First-principles data

Crystal	Space group	Functional	Onset of direct absorption at 1 per μm [eV]	Theoretical onset above band gap [eV]	Onset of direct absorption at 10 per μm [eV]	Direct absorption at 589 nm [per μm]	Efficiency of an ideal solar cell 0.5 μm thick by direct absorption [%]
K₂Np₃O₈(SeO₃)₂	P1̄	r²SCAN shifted to the HSE06 gap	3.46	0.10	4.49	0.00	1.3
K₃PuCl₆	R3̄	r²SCAN+rVV10 shifted to the HSE06 gap	6.12	2.46	6.35	0.00	0.0